{"formula": "RhBa", "sg": "Cmcm, no. 63", "xc": "r2SCAN", "formation enthalpy [eV atom⁻¹]": -0.2}
{"formula": "K2NiF4-type ZrBa2O4", "xc": "the study of doping limits (r2SCAN, against HSE06's band edges)", "n-type doping limit below the conduction band minimum [eV]": -0.45, "p-type Fermi-level pinning energy above the valence-band maximum [eV]": 0.86}
{"formula": "(31-1) AlI3Cl6 surface", "sg": "C2/c, no. 15", "xc": "r2SCAN+rVV10", "specific surface energy [J/m2]": 0.1}
{"formula": "(100) CoNb3 surface", "sg": "Pm-3n, no. 223", "case": "slab: large", "xc": "r2SCAN", "adsorption energy E_ads of F at the r2SCAN level [eV]": -2.241}
{"formula": "(100) Ti3Zr4Pb8SiO24 surface", "sg": "I4mm, no. 107", "xc": "r2SCAN", "specific surface energy [J/m2]": 0.8}
{"formula": "SrB2S4", "sg": "R-3, no. 148", "xc": "an estimate of Ce³⁺'s light (r2SCAN+U ΔSCF and a learned potential's force constants)", "estimated Ce³⁺ Stokes shift [eV]": 0.24, "estimated PL linewidth of each Ce(III) doublet component at T = 300 K [meV]": 192}
{"formula": "Ga2Cu3Pr", "sg": "Cmmm, no. 65", "xc": "r2SCAN", "remark": "4f moments left out", "magnetic moment per atom [μ_B/atom]": 0.0}
{"formula": "CuAu-ordered InAgS2", "xc": "an optimally tuned hybrid (PBE-based)", "optimally tuned α_SR [%]": 26.5, "⟨r²⟩ − ⟨r⟩² of the Wannier function used for tuning [Å²]": 2.05}
{"formula": "(110) Sn3AgSr surface", "sg": "I4mm, no. 107", "xc": "r2SCAN+rVV10", "specific surface energy [J/m2]": 0.7}
{"formula": "half-Heusler SnNiTi", "sg": "F-43m, no. 216", "xc": "a search for surface states (r2SCAN)", "theoretical in-gap extent of unoccupied surface states below the bulk CBM [eV]": 0.06, "theoretical in-gap extent of occupied surface states above the bulk VBM [eV]": 0.02, "theoretical portion of the bandgap spanned by surface states [eV]": 0.08}
{"formula": "Bi2Sc3Te", "sg": "I4/mmm, no. 139", "case": "face: (0 0 1)", "xc": "r2SCAN", "surface energy of the most stable (001) termination [J/m2]": 0.48}
{"formula": "Sn3In4O12", "sg": "P-1, no. 2", "case": "point defect Se_i", "xc": "r2SCAN, against HSE06's band edges", "distance of the deepest charge transition level from the closer band edge [eV]": 1.35}
{"formula": "(110) CsCl-type CoSc surface", "xc": "r2SCAN", "E_ad (intact H2O, r2SCAN) [eV]": -0.96}
{"formula": "(001) MoScGe surface", "sg": "I4/mmm, no. 139", "xc": "r2SCAN", "specific surface energy [J/m2]": 1.1}
{"formula": "V2MgO4", "sg": "I41/a, no. 88", "xc": "r2SCAN+U", "theoretical minimum direct band gap [eV]": 1.57}
{"formula": "Sc5Si4", "sg": "Pnma, no. 62", "xc": "r2SCAN", "V/N [Å^3/atom]": 19}